Simulation summary

r2SCAN+rVV10 predicts that Cd(XeF2)(BF4)2 [P21/c] has a monolayer electron affinity χ of 4.60 eV, an overall nucleus-to-nucleus thickness of the 2D sheet of 10.97 Å, a bulk layer spacing d of 9.84 Å and a minimum interlayer atom–atom distance of 2.71 Å.

r2SCAN+rVV10 gives InLiP2Se6 [#5] a monolayer electron affinity χ of 4.22 eV, an overall nucleus-to-nucleus thickness of the 2D sheet of 3.47 Å, a layer strain upon isolation from the bulk of 0.0 %, a bulk layer spacing d of 6.83 Å and a minimum interlayer atom–atom distance of 3.95 Å.

r2SCAN+rVV10 predicts that HfP2Se6 [#146] has a monolayer electron affinity χ of 4.14 eV, an overall nucleus-to-nucleus thickness of the 2D sheet of 3.47 Å, a layer strain upon isolation from the bulk of 0.4 %, a bulk layer spacing d of 6.71 Å and a minimum interlayer atom–atom distance of 3.84 Å.

r2SCAN+U+rVV10 gives titanous chloride [#12] a monolayer electron affinity χ of 4.85 eV, an overall nucleus-to-nucleus thickness of the 2D sheet of 2.83 Å, a bulk layer spacing d of 5.87 Å and a minimum interlayer atom–atom distance of 3.58 Å.

r2SCAN+rVV10 gives indium(III) iodate [#148] a monolayer electron affinity χ of 3.06 eV, an overall nucleus-to-nucleus thickness of the 2D sheet of 3.00 Å, a layer strain upon isolation from the bulk of 0.6 %, a bulk layer spacing d of 4.69 Å and a minimum interlayer atom–atom distance of 2.78 Å.

r2SCAN+rVV10 predicts that CuTe2Br [P21/c] has a monolayer electron affinity χ of 4.20 eV, an overall nucleus-to-nucleus thickness of the 2D sheet of 3.05 Å, a bulk layer spacing d of 5.50 Å and a minimum interlayer atom–atom distance of 3.44 Å.

r2SCAN+rVV10 predicts that PdTeBrCl [#2] has a monolayer electron affinity χ of 5.51 eV, an overall nucleus-to-nucleus thickness of the 2D sheet of 6.49 Å, a bulk layer spacing d of 7.47 Å and a minimum interlayer atom–atom distance of 3.46 Å.

r2SCAN+rVV10 predicts that C4H6CaN6O8P2 [#14] has a monolayer electron affinity χ of 2.33 eV, an overall nucleus-to-nucleus thickness of the 2D sheet of 8.38 Å, a bulk layer spacing d of 8.40 Å and a minimum interlayer atom–atom distance of 1.77 Å.

r2SCAN+rVV10 gives the iron palladium selenide FePd2Se6 [#12] a monolayer electron affinity χ of 5.05 eV, an overall nucleus-to-nucleus thickness of the 2D sheet of 2.71 Å, a bulk layer spacing d of 5.61 Å and a minimum interlayer atom–atom distance of 3.54 Å.

r2SCAN+rVV10 predicts that Au2SiS3 [Pnnm] has a monolayer electron affinity χ of 3.37 eV, an overall nucleus-to-nucleus thickness of the 2D sheet of 3.66 Å, a bulk layer spacing d of 5.80 Å and a minimum interlayer atom–atom distance of 3.43 Å.

r2SCAN+rVV10 gives K(H2S)(SH) [Cmc21] a monolayer electron affinity χ of 1.55 eV, an overall nucleus-to-nucleus thickness of the 2D sheet of 5.72 Å, a bulk layer spacing d of 6.07 Å and a minimum interlayer atom–atom distance of 2.27 Å.

r2SCAN+rVV10 gives ThPo2 [#164] a monolayer electron affinity χ of 4.04 eV, an overall nucleus-to-nucleus thickness of the 2D sheet of 3.72 Å, a layer strain upon isolation from the bulk of 0.3 %, a bulk layer spacing d of 7.04 Å and a minimum interlayer atom–atom distance of 4.21 Å.

r2SCAN+rVV10 predicts that the gold gallium telluride AuGaTe3 [#2] has a monolayer electron affinity χ of 4.35 eV, an overall nucleus-to-nucleus thickness of the 2D sheet of 4.60 Å, a bulk layer spacing d of 6.55 Å and a minimum interlayer atom–atom distance of 3.38 Å.

r2SCAN+rVV10 predicts that RhGeTe3 [R-3] has a monolayer electron affinity χ of 4.35 eV, an overall nucleus-to-nucleus thickness of the 2D sheet of 3.26 Å, a layer strain upon isolation from the bulk of -0.5 %, a bulk layer spacing d of 6.66 Å and a minimum interlayer atom–atom distance of 4.05 Å.

r2SCAN+rVV10 predicts that USe2Cl2 [C2/m] has a monolayer electron affinity χ of 4.84 eV, an overall nucleus-to-nucleus thickness of the 2D sheet of 4.39 Å, a bulk layer spacing d of 6.31 Å and a minimum interlayer atom–atom distance of 3.34 Å.

r2SCAN+rVV10 gives the scandium tantalum sulfide ScTaS4 [#12] a monolayer electron affinity χ of 5.98 eV, an overall nucleus-to-nucleus thickness of the 2D sheet of 2.86 Å, a layer strain upon isolation from the bulk of 0.0 %, a bulk layer spacing d of 5.79 Å and a minimum interlayer atom–atom distance of 3.55 Å.